Computed values

formula & space group & case & method & remark & result \\
\hline
IGZO (InGaZnO4) & P2/m & defect pair of a Ga-site vacancy and interstitial H (V_Ga–H_i), ordered cation arrangement, net magnetization 1 μB (q = -1), 0 μB (q = -2) & DFT (r2SCAN) & one charge is never the lowest (negative U) & generalized coordinate change ΔQ, charge states -1/-2 1.50 amu^½ Å; maximum atomic displacement between charge states -1 and -2 0.12 Å \\
calcium fluoride (CaF2) & Fm-3m & CaF2-type, under pure shear stress on (001) along [100] & DFT (r2SCAN) & - & length of the most stretched Ca–F bond at 17.5% shear strain 2.475 Å; length of the most stretched Ca–F bond at 21% shear strain 2.506 Å \\
aluminum nitride (AlN) & - & Ge at the N position (Ge_N), net spin moment: 3 μB for charge +2, 2 μB for charge +1 & DFT (r2SCAN) & such barriers missed their lab check, and real ones can be far lower & classical activation energy for hole capture at charge +1, from the CC diagram 0.12 eV; Marcus barrier height for hole trapping at the defect with charge +1 0.09 eV \\
gas-phase reaction GeH3(OSiMe3) → GeH2 + SiMe3(OH) & - & - & CCSD(T)//PBE0-D3(BJ) & not checked against measurements & enthalpy change of the reaction at 298 K 182.3 kJ/mol \\
additional H atom in a-Ta2N & - & average over simulation cells & r2SCAN on a learned potential's geometries & a learned potential made the glass & mean hop length along the easiest endless path 1.4 Å \\
amorphous SiO2 with a surface OH density of 4.1 nm⁻² & - & band of the antisymmetric C-H stretch of CH3 bonded to N (the 2nd highest in wavenumber of 3 such; one mode per cell) at the reacting site after the step O-H* + O-Hf(C5H5)(NMe2)2* → (O)2Hf(C5H5)(NMe2)* + HNMe2 (earlier: HfCp(NMe2)3 binds at O-H and loses NMe2 as HNMe2), computational cell 1.5 nm² in area & r2SCAN+rVV10 & one small patch, and a learned potential made the glass; the product may have lower forms & ⟨d⟩ of the stretching bonds 1.096 Å; longitudinal interatomic force constant (Cartesian IFC) of the bond 29.1 eV/Å² \\
ditungsten nitride (W2N) & I4_1/amd & - & RPBE & not checked against measurements; the lattice has imaginary phonons at 295 K in one or more functionals & S_F, summed over both spins 35.9 Å⁻²; mean Fermi velocity v_F 5.15 ×10⁵ m/s; DOS at E_F 0.578 states/(eV atom) \\
bare ruthenium(0001) & - & full inhibitor layer of (3-aminopropyl)triethoxysilane (bound by APTES → SiC9H22NO3* + ½ H2), A = 1.57 nm², θ = 1.3 molecules nm⁻² & r2SCAN+rVV10 & - & work function φ 2.60 eV \\
reaction (Cp)* → cyclo[CCHCHCHCH]* + H* on Si-terminated CoSi2(111) precovered with 16.1 Si per nm² & - & slab area 1.12 × 10⁻¹⁴ cm² per cell & harmonic transition-state theory on RPBE//rev-vdW-DF2 & the barrier may be too high, as the path starts above the reactants' lowest state & log10 of the forward rate constant in s⁻¹ at 200 °C 0.8; log10 of the forward rate constant in s⁻¹ at 300 °C 3.1; log10 of the forward rate constant in s⁻¹ at 400 °C 4.8; log10 of the reverse rate coefficient in s⁻¹ per surface site at 300 °C, for unit coverages of the reacting species 3.3 \\
bixbyite In2O3 & Ia-3 & Mo on In's site next to interstitial O, charge +3, C1 symmetry, local vibrational mode: the only one found about its light atoms, mainly a stretch of O-O & DFT (r2SCAN) & its lab check passed, but had no case like this; the defect has a further local mode, which wasn't calculated & harmonic ¹⁶O → ¹⁸O isotope shift for the defect O atom -24.9 cm^-1; Δω_harm (¹⁶O → ¹⁸O, one O at 1.45 Å from the defect O) -26.1 cm^-1 \\
OH adsorbed on bare Ni(111) & - & coverage 1.20 per nm², intact & r2SCAN+rVV10 & - & closest bonding distance of adsorbate O to surface Ni 1.95 Å; largest Δd(O-H) on adsorption -0.011 Å \\
amorphous Si3N4 functionalized with fluorine at 4.3 atoms/nm² and NH at 4.3 groups/nm² & - & reaction F* + HfCl4 → Cl* + HfFCl3, 1.16 nm² of surface per supercell & ωB97M-V//r2SCAN+rVV10 & r2SCAN+rVV10 missed its lab check on barriers; its edge-sharing tetrahedra may be unusually reactive; one patch of a glass that a learned potential made; the slab has a lower form & energy barrier with respect to the adsorbed state 1.08 eV; apparent barrier (transition state vs. separated reactants) -0.01 eV \\
[AlMe2Cl]2 adsorbed on hydroxylated α-Al2O3(0001), with 15.3 bridging OH per nm² & - & non-dissociative adsorption, θ = 0.73 nm⁻² & r2SCAN+rVV10 & partly dissociated, with a bond stretched by over 18% & adsorbate charge state from Bader charge analysis (net charge, electron gain negative) 0.08 e; adsorption-induced vacuum level shift 2.55 eV \\
gas-phase dissociative electron attachment e⁻ + GaH2Me → GaHMe⁻ + H & - & - & CCSD(T)//ωB97X-D3(BJ) & not checked against measurements & thermochemical threshold at 0 K 2.38 eV \\
gas-phase reaction Ti(N(CH3)2)4 → Ti(CH3NCH2)(N(CH3)2)2 + HN(CH3)2 & - & - & rev-vdW-DF2//PBE0-D3(BJ) & the same calculation in ωB97M-V missed its lab check on main-group barriers; the saddle lies below the separated products & single-step activation enthalpy at 298 K 131.1 kJ/mol \\
amorphous In-Ga-Zn-O (In:Ga:Zn = 4:2:3) & - & In atom (with a share of the trapped electrons; neighbours O at 2.09, 2.19, 2.26 and 2.32 Å; nearest metal Ga at 2.65 Å; 1.73 Å from the defect) at an O vacancy (charge 0; the missing O was bonded to 1 In and 2 Ga; nearest metals Ga at 1.5 Å, In at 1.7 Å, Ga at 2.9 Å, In at 3.0 Å and Zn at 3.2 Å) & HSE06 on r2SCAN geometries & such values missed their lab check, which had only other elements; a learned potential made the glass & QCC C_Q for In-115 -368 MHz; asymmetry parameter of the nuclear quadrupole interaction 0.05 \\
wurtzite AlN with Ca on 2.08% of the cation sites and O on 2.08% of the anion sites & - & stress-free, one quasi-random Al47CaN47O cell & DFT-PBEsol & - & static k value perpendicular to the c-axis at fixed strain 8.32; ε_zz (static, z ∥ c) at constant strain 9.99 \\
reaction Ti(N(CH3)2)(NH)* → Ti(N(CH3)2)* + NH* on N/Ti-terminated TiN(100) & - & - & rev-vdW-DF2 & this method puts whole depositions too far uphill & reaction energy relative to isolated adsorbed species, without coadsorbate interactions 2.44 eV \\
4H-SiC & P63mc & P on Si's site next to interstitial N, 4H polytype, charge +1, spin 1/2, on the quasi-cubic site of Si, about C1 symmetry, nucleus: C with 1 N at 1.36 Å, 1 P at 1.73 Å and 1 Si at 1.82 Å, with the most spin & DD-PBE0 on HSE06 geometries & - & ¹³C Fermi contact term a 64.0 MHz; axial component b of the carbon-13 hyperfine tensor (A∥ = a + 2b) 64.0 MHz; atomic spin population (Voronoi partitioning) 0.639 electrons \\
ZrO2 (polar orthorhombic Pca2₁) doped with Al on 6.25% of the cation sublattice and charge-balanced by vacancies on 1.56% of O sites & - & lattice-matched to the polar phase's (001) plane under -2% biaxial strain, own minimum-energy orientation, cation disorder from a single Zr30Al2O63 SQS & r2SCAN+rVV10 & - & volume/cation 33.57 Å3; mean in-plane stress (tensile positive) -0.4 GPa \\
rhodium silicide (RhSi) & Pnma & interstitial H (H_i), most favorable position, H surrounded by 3 Rh and 3 Si atoms & DFT (r2SCAN) & - & H LVM energy (lowest of 3 modes, fixed host) 87 meV; second-lowest of the three local vibrational mode energies of H (host atoms fixed) 113 meV; vibrational quantum hν of H in a rigid host (stiffest of three modes) 123 meV \\
gallium(III) nitride (GaN) & - & defect pair of Fe at the Ga position and interstitial H (Fe_Ga–H_i), charge 0, Cs symmetry, local vibrational mode: the 2nd highest of 4, a bend or wag of H across its bond to N & DFT (r2SCAN) & - & proportion of the vibrational mode's kinetic energy localised on the hydrogen of the defect 0.86; fraction of the mode's kinetic energy on one N atom 1.03 Å from the defect H atom 0.11; vibration angle of the defect's H atom with respect to the c-axis 19 degrees \\
Si(100)-(2×1), with one OH and one H on each dimer, and every OH on the same side of the row & - & band of the C-H stretch of CH2 bonded to C and N (the higher in wavenumber of 2 such; one mode per cell) at the reacting site after the step O-H* + Hf(NEtMe)4 → O-Hf(NEtMe)3* + HNEtMe, 1.2 nm² cell & DFT-PBEsol & the product may have lower forms & harmonic frequency 2956 cm^-1 \\
first intermediate species in the splitting of the Si–O linkage of Si(OSiH3)F2–OSiH3 (a molecular cluster model of SiO2) by HCl attack in water & - & 3 further explicit waters, etchant at 1 mol/L, its parts already together, associative path; at this point: adduct & ωB97M-V/SMD//B3LYP-D4 & - & WBI of the Si–O bond to the leaving group 0.70; IAO charge on the central Si atom 1.98 e; IAO charge on the leaving O -1.02 e \\